HSE06 + one-dimensional multiphonon theory predicts that an oxygen vacancy defect in m-HfO2 (O site with Hf coordination number 3 and average bond distance 2.08 Å, supercell moment 1 μB for charge +1, 0 μB for charge 0, metastable atomic arrangement for charge 0) (remark: other routes probably dominate; such values missed their lab check badly, and real capture can be far faster) has an electron capture cross section by direct multiphonon emission at 300 K for the defect in charge state +1 of 5e-17 cm², an electron capture cross section by direct multiphonon emission at 150 K for the defect in charge state +1 of 5.1e-17 cm², an electron capture cross section by direct multiphonon emission at 450 K for the defect in charge state +1 of 5.7e-17 cm², a direct multiphonon rate coefficient for electron capture at T = 300 K into the defect with initial charge q = +1 of 4.7e-10 cm³/s and a thermal activation energy of σ_n near 300 K, electron capture at q = +1 of 0.01 eV.